Simulation summary

crystal; system; theory; remark; result
2H-MoTe2; Be-on-Mo substitution (Be_Mo); r2SCAN+rVV10; -; Bader charge of the Be atom (defect charge -2) 1.42 e
an O vacancy near the interface of ZrO2/SiO2 on Si(001); 0.8 Å into the amorphous SiO2 from interface 3, the second interface of SiO2 with ZrO2, at a site bonded to 1 Si + 2 Zr; HSE06; one site in one model; "net spin moment (charge state +1) 1 μB; shortest distance across the vacancy, Zr-Zr (charge state +1) 3.23 Å; largest Hirshfeld spin of one atom, on Zr (charge state +1) 0.50 μB"
non-crystalline In-Ga oxide of metal composition In:Ga = 1:2; O atom (bonded to 1 In and 2 Ga at 1.84 to 2.16 Å), melt-quench model no. 8, without defects; HSE06 on r2SCAN geometries; "such values missed their lab check; a learned potential made the glass"; quadrupole coupling C_Q of ¹⁷O 5.75 MHz
zircon-type ZrSiO4; Ru-on-Si substitution (Ru_Si); r2SCAN; this charge state isn't settled; "Bader charge of the Ru atom (defect charge +1) 1.94 e; Bader charge of the Ru atom (defect charge 0) 1.71 e; Bader charge of the Ru atom (defect charge -1) 1.45 e"
aqueous InF2(H2O)-OIn(OH)2(H2O) + H2O2 reaction (In–O cleaved, etchant O–O bond preserved, In2O3 cluster model); 3 extra explicit H2O, [etchant] = 1 M, incoming ligand coordinates to the metal first; ωB97M-V/C-PCM//B3LYP-D4; "this method missed its lab check; includes the metal's uptake of water; the metal may hold too few waters; forms with a further bridge, which can be much lower, were left out"; "Gibbs energy of the reactant complex relative to the separated reactants (25 °C) -92.5 kJ/mol; Gibbs energy of the first transition state relative to the separated reactants (In-O forms, 25 °C) -72.1 kJ/mol; Gibbs energy of the first intermediate relative to the separated reactants (with the bond whole and a new group other than water on the metal, 25 °C) -91.7 kJ/mol; Gibbs energy of the second intermediate relative to the separated reactants (with the bond whole and a new group other than water on the metal, 25 °C) -91.8 kJ/mol; Gibbs energy of the product complex relative to the separated reactants (25 °C) -70.4 kJ/mol"
bare (001) surface of monoclinic HfO2; intact adsorbed Ru(EtCp)2, surface concentration Γ = 0.95 nm⁻²; r2SCAN on r2SCAN+rVV10 geometries; "the surface is metastable, as it has a lower form; partly dissociated, with a bond stretched by over 18%; a bond of the surface opens"; shift of the vacuum level by the adsorbate (relative to the adsorbate-free surface) -1.07 eV
H2O2-induced oxidation in water of the Si–Ge linkage in a SiH2(GeH3)–GeH3 cluster representing SiGe; 1 M etchant, +6 explicit H2O, multi-step oxidation; PBE0-D3(BJ)/SMD//B3LYP-D4; "this method missed its lab check; the change with temperature is unreliable; ωB97M-V's barriers for Ge and SiGe are far above those from measured etch rates"; log10 of the Eyring rate per bond in s⁻¹ (80 °C, 1 mol/L of etchant) -4.8
H2 adsorbed on Al-terminated Al3Ti(110) precovered with 11.4 Cl per nm²; 1.4 nm² surface supercell; RPBE//rev-vdW-DF2; "the same calculation in rev-vdW-DF2 missed its lab check on clean surfaces; the surface itself rearranges; an adsorbed state may be short-lived; the layer has a lower arrangement that the search missed; may include a further rebuilding of the surface"; "adsorption energy (negative if bound) 0.02 eV; change in adsorption energy from the clean surface (positive if weaker) 0.01 eV"
H_i near the SiO2/Si(001) interface in model 2; 0.1 Å on the Si side of interface 1, coordinated by 2 Si at charge +1 and by 1 Si at charge -1; HSE06; "one site in one model; includes a wider rearrangement of the stack; its rebonding leaves an atom further out short of a bond; its depth differs with its charge; this method missed its lab check"; effective correlation energy U (charge 0) -0.17 eV
amorphous indium gallium zinc oxide with an atomic ratio of In:Ga:Zn = 5:1:3; "O atom (bonded to 2 In and 1 Zn; to 2 In and 2 Zn without the defect; 2.33 Å from the defect) at an O vacancy holding one H (charge -1; as H on metal; the missing O was bonded to 4 In; nearest metals In at 1.7 Å, In at 1.8 Å, In at 2.2 Å, In at 2.4 Å and Zn at 3.2 Å)"; r2SCAN; "not checked against measurements; a learned potential made the glass; it may ionize in a larger cell; metals trap two of the electrons, and in HSE06 such forms are almost never as stable as charge +1; without the cell's charged background, about 0.2 eV higher per unit of positive charge; with the core hole its sign may differ"; "initial-state O 1s binding-energy shift (relative to its element's mean in the defect-free film) -0.29 eV; initial-state O 1s binding-energy shift (relative to the same atom without the defect) -0.29 eV"
Si dangling bond (backed by two Si and one O) with added Br near the interface of SiO2 on Si0.75Ge0.25(001) strained to Si; depth in Si0.75Ge0.25 = 0.8 Å, relative to interface 2; HSE06; "one site in one model; the site was built around H, so may be tight; a lower structure may be missing; not checked against measurements"; "binding energy (positive if bound) relative to a free Br atom (charge 0 before and after) 1.47 eV; binding energy (positive if bound) relative to a free Br atom (Fermi level at the VBM of Si0.75Ge0.25) 1.16 eV; binding energy (positive if bound) relative to a free Br atom (Fermi level at mid-gap of Si0.75Ge0.25) 1.47 eV; binding energy (positive if bound) relative to a free Br atom (Fermi level at the CBM of Si0.75Ge0.25) 1.47 eV"
amorphous GeO2 network; one NH3 molecule; transition-state theory on r2SCAN on r2SCAN+rVV10 geometries; "not checked against measurements; a learned potential made the glass; may hold only below about 10^-8 Pa; uncertain by an order of magnitude or more; a real film may be far more permeable; in some cells a lower path may be missing, or one of the path's saddles is unconfirmed, so the barrier may be too low"; log10 of the permeability in mol/(m s Pa) (dilute gas, 25 °C, median over 5 cells) -23.1